Simulation summary

Q: What does LDA give for orthorhombic SiS2 in Ibam (-1.5% uniaxial strain along [100]) (remark: doubtful: it relaxed to a cell whose proportions differ from the given one's by over 8%)?
A: The E$_{strain}$ is 0.099 meV per atom and the uniaxial stress (+ tensile, − compressive) is -0.045 GPa.

Q: What does r²SCAN give for SrNbNO$_{2}$ in P4mm (sheared by +4.5% between the [100] and [001] axes)?
A: The E$_{strain}$ is 6.206 meV per atom and the tangential stress is 3.146 GPa.

Task: estimate the GGA-PBEsol result for AlB4N3P2 in R3m (-3% biaxial strain in the (0001) plane, other dimensions held).
Answer: E$_{strain}$ 28.60 meV per atom and average in-plane normal stress (+ tensile, − compressive) -17.78 GPa

Task: estimate the r²SCAN+rVV10 result for CaZnP in C2/m ([010] axis strained uniaxially by +1%).
Answer: E$_{strain}$ 0.522 meV per atom and uniaxial stress (+ tensile, − compressive) 0.788 GPa

Q: What does PET-OMAD-S (machine-learned potential) give for monteponite (CdO) (biaxial ε$_{∥}$ = +0.8%, (001) plane)?
A: The E$_{strain}$ is 1.010 meV per atom and the average in-plane normal stress (+ tensile, − compressive) is 1.522 GPa.

Task: estimate the GGA-PBEsol result for BaScLiSSe$_{2}$ in Cmcm (+2% biaxial (100) strain at constant perpendicular cell length).
Answer: E$_{strain}$ 6.926 meV per atom and average in-plane normal stress (+ tensile, − compressive) 2.347 GPa

Task: estimate the GGA-PBEsol result for K$_{2}$MgH$_{3}$F in Immm (biaxial ε$_{∥}$ = +1%, (001) plane).
Answer: E$_{strain}$ 0.657 meV per atom and average in-plane normal stress (+ tensile, − compressive) 0.671 GPa

Task: estimate the r²SCAN result for BaCaZnBi$_{2}$ in Cmc2$_{1}$ (+1.5% biaxial (001) strain at constant perpendicular cell length).
Answer: E$_{strain}$ 4.438 meV per atom and average in-plane normal stress (+ tensile, − compressive) 1.377 GPa

Q: What does LDA give for InGa$_{3}$NP$_{2}$As in Pmm2 (biaxial ε$_{∥}$ = +1.5%, (001) plane)?
A: The E$_{strain}$ is 3.563 meV per atom and the average in-plane normal stress (+ tensile, − compressive) is 1.956 GPa.

Q: What does r²SCAN give for PoGa$_{2}$S$_{4}$ in I4/m (biaxial ε$_{∥}$ = +2.4%, (001) plane)?
A: The E$_{strain}$ is 3.163 meV per atom and the average in-plane normal stress (+ tensile, − compressive) is 0.802 GPa.

Task: estimate the GGA-PBEsol result for RbCdYBr$_{5}$Cl in P1 (+2% [001] uniaxial strain, lateral dimensions fixed).
Answer: E$_{strain}$ 0.472 meV per atom and uniaxial stress (+ tensile, − compressive) 0.207 GPa

Task: estimate the r²SCAN+rVV10 result for Cd3GeI8 in R-3m (+1% biaxial strain in the (0001) plane).
Answer: E$_{strain}$ 1.151 meV per atom and average in-plane normal stress (+ tensile, − compressive) 0.505 GPa

Q: What does r²SCAN+rVV10 give for Ag$_{2}$InGaSe$_{2}$Te$_{2}$ in C2 (biaxial ε$_{∥}$ = +2%, (001) plane)?
A: The E$_{strain}$ is 5.342 meV per atom and the average in-plane normal stress (+ tensile, − compressive) is 1.486 GPa.

Task: estimate the GGA-PBEsol result for rhombohedral ScK₂RbCl₆ in No. 148 (uniaxial [11-20] strain of +0.5%).
Answer: E$_{strain}$ 0.044 meV per atom and uniaxial stress (+ tensile, − compressive) 0.091 GPa

Task: estimate the PET-OMat-S (machine-learned potential) result for Ru$_{5}$Ni in P$\bar{6}$m2 ([1$\bar{1}$00] axis strained uniaxially by +2.4%).
Answer: E$_{strain}$ 9.308 meV per atom and uniaxial stress (+ tensile, − compressive) 9.127 GPa

Task: estimate the rev-vdW-DF2 result for Hf$_{2}$ZrS$_{2}$Se$_{4}$ in C2/m (biaxial ε$_{∥}$ = -2%, (001) plane).
Answer: E$_{strain}$ 4.884 meV per atom and average in-plane normal stress (+ tensile, − compressive) -1.689 GPa

Q: What does PET-OMat-S (machine-learned potential) give for AgAlS2 in R-3m (+2% biaxial strain in the (0001) plane)?
A: The E$_{strain}$ is 6.008 meV per atom and the average in-plane normal stress (+ tensile, − compressive) is 2.244 GPa.

Q: What does r²SCAN give for GaTaO4 in Cmmm (+2% uniaxial strain along [010])?
A: The E$_{strain}$ is 3.042 meV per atom and the uniaxial stress (+ tensile, − compressive) is 4.500 GPa.

Q: What does r²SCAN+D3(BJ) give for InTe in R$\bar{3}$m (-2.4% biaxial (0001) strain at constant perpendicular cell length)?
A: The E$_{strain}$ is 9.970 meV per atom and the average in-plane normal stress (+ tensile, − compressive) is -1.917 GPa.

Q: What does r²SCAN give for AuIrS$_{2}$ in R$\bar{3}$m (+2% [0001] uniaxial strain, lateral dimensions fixed)?
A: The E$_{strain}$ is 7.649 meV per atom and the uniaxial stress (+ tensile, − compressive) is 6.244 GPa.

Task: estimate the r²SCAN+SOC result for MgPb3SnS5 in R3m (-2.4% uniaxial strain along [0001]).
Answer: E$_{strain}$ 2.889 meV per atom and uniaxial stress (+ tensile, − compressive) -1.542 GPa

Q: What does r²SCAN give for GaAl$_{4}$N$_{2}$P$_{3}$ in I$\bar{4}$m2 (biaxial ε$_{∥}$ = -1.2%, (001) plane)?
A: The E$_{strain}$ is 2.603 meV per atom and the average in-plane normal stress (+ tensile, − compressive) is -2.207 GPa.

Task: estimate the PET-OMat-S (machine-learned potential) result for SnSiGe2 in Fmm2 (+3% biaxial strain in the (010) plane).
Answer: E$_{strain}$ 15.46 meV per atom and average in-plane normal stress (+ tensile, − compressive) 2.858 GPa

Task: estimate the PET-MAD-S 1.6 (machine-learned potential) result for Ta3Nb5Pt2 in Amm2 (+2.4% shear strain between [010] and [100]).
Answer: E$_{strain}$ 2.395 meV per atom and tangential stress 1.859 GPa